Computed values

When O5RbSr2Ta (Immm) is calculated with PBEsol, the K0 is 105 GPa.

We ran r2SCAN on BrCsF2 (Pnnm) (+0.5% biaxial strain in the (010) plane) and found that its cell volume per atom is 28.0 Å³/atom.

We ran r2SCAN on AsBi3Ca2Sr2Zn2 (Cm) and found that its effective mass of electrons is 0.08 m0.

When GaHfRhRu (F-43m) (+1.5% biaxial strain in the (001) plane) is calculated with PBEsol, the cell volume per atom is 15.2 Å³/atom.

When BaSn2 (Pnma) is calculated with HSE06, the heat of formation is -0.60 eV per atom.

We ran r2SCAN on MgSe2Te3Zn4 (I-4m2) and found that its cell volume per atom is 26.9 Å³/atom.

When BaGaPd2 (R-3m) is calculated with r2SCAN, the electrical resistivity at 300 K is 25.9 micro-ohm cm.

We ran rev-vdW-DF2 on YSc3S8 (P1) (remark: doubtful: it includes the strain energy of another functional's geometry) and found that its heat of formation is -1.77 eV per atom.

We ran r2SCAN on AuCu4Zr (F-43m) (+1.6% biaxial strain in the (111) plane, other dimensions held) and found that its average nearest-neighbor distance ⟨dNN⟩ is 2.594 Å, its d_min(Cu–first shell) is 2.453 Å and its d_max from Cu to its first coordination shell is 2.493 Å.

When GaKPo2 (I4/mcm) is calculated with r2SCAN, the wavenumber of the lowest-lying optical phonon at the Brillouin zone centre (negative if imaginary) is 44.83 cm^-1.

When AgCa2Pd3 (R-3m) is calculated with MACE-MPA-0 (machine-learned potential), the wavenumber of the lowest-lying optical phonon at the Brillouin zone centre (negative if imaginary) is 63.48 cm^-1.

When Ag2BInSe4 (I-4) is calculated with PBEsol (remark: doubtful), the κL (⊥ c, 300 K) is 0.776 W m⁻¹ K⁻¹.

When AlCdPSe (R3m) is calculated with PBEsol, the ε(0) is 10.8.

We ran rVV10 on CSe (P213) (remark: without LO-TO splitting) and found that its ω_max(Γ) is 938 cm^-1.

We ran HSE06 on RuC2 (Immm) and found that its polycrystalline transverse sound velocity is 4.972 km s⁻¹ and its Debye temperature (elastic) is 786.3 K.

We ran HSE12 on As2LaMg2 (P-3m1) and found that its DOS within ~0.2 eV of EF is 0.280 states/eV per atom.

When CuI2Rb3 (Immm) (+1.5% biaxial strain in the (001) plane, other dimensions held) is calculated with LDA+U (remark: without LO-TO splitting), the ω_max(Γ) is 86 cm^-1.

We ran PET-MAD-S 1.6 (machine-learned potential) on La4Cu3Ge (Pmm2) (+0.8% biaxial strain in the (001) plane) and found that its energy relative to the unstrained structure is 0.684 meV/atom and its ⟨σ∥⟩ (tension positive) is 0.556 GPa.

When Al2As4BIn (P3m1) (on the lattice of InAl2BP4) is calculated with HISS, the calculated band gap is 0.54 eV.

When As2SiO5 (Cmc21) is calculated with PBEsol, the effective mass of electrons is 0.82 m0.

We ran evGW@r2SCAN on Ruddlesden-Popper Ba2O4Zr (-4.5% biaxial strain in the (001) plane, other dimensions held) and found that its calculated Eg^dir is 5.197 eV.

When Al5O3P3 (Pmm2) is calculated with HSE06, the K0 is 89 GPa.

We ran r2SCAN on Al4BP5 (R3m) and found that its heat of formation is -0.52 eV per atom.

We ran GAM on CeLiGe (P63/mmc) and found that its net magnetic moment μ is 0.36 μB per atom.

When HgSb4Sn2Zn (I-4) (at 4.5 GPa) is calculated with GAM, the cell volume per atom is 32.7 Å³/atom.

We ran PBEsol on Mg2ZnCdHf2O8 (Imm2) and found that its K0 is 143 GPa.

When ClN2Sr2 (C2/c) is calculated with HSE06, the heat of formation is -1.16 eV per atom.

We ran PET-OMat-S (machine-learned potential) on Se2TlY (P63/mmc) (remark: without LO-TO splitting) and found that its ω_max(Γ) is 218 cm^-1.

When NaAlSe2 (I-42d) is calculated with PBEsol, the direction-averaged optical dielectric constant is 4.877, the mean long-wavelength refractive index is 2.208 and the optical birefringence (extraordinary minus ordinary) is -0.006.

When Al5CoTi (P4/mmm) is calculated with OFR2, the DOS within ~0.2 eV of EF is 0.376 states/eV per atom.

When RuV2 (P-3m1) (on the lattice of Ta2Ru) is calculated with PBEsol, the 300 K lattice-scattering resistivity in the basal plane is 44.76 micro-ohm cm, the c-axis resistivity due to electron-phonon scattering at 300 K is 36.25 micro-ohm cm, the λe-ph is 0.553 and the mean free path le of conduction electrons at 300 K is 4.243 nm.

When Cs2MoOI5 (I4mm) is calculated with HSE06 (remark: not the ground state), the calculated band gap is 1.64 eV.